Simulation summary

Ag$_{4}$CuIn in P4/mmm, Au at the Ag position (Au$_\text{Ag}$) (13-fold site), 1/16 substitution by HSE03 => N(E) within ~0.4 eV of E$_{F}$ 0.261 states/eV per atom
FeAl$_{6}$Ge$_{2}$ in P31m, Pb at the Ge position (Pb$_\text{Ge}$), 1/12 substitution by r2SCAN (remark: doubtful: the cells may differ in a second way, such as a distortion that only some of them made, so their differences needn't come from the stated change) => N(E) within ~0.4 eV of E$_{F}$ 0.252 states/eV per atom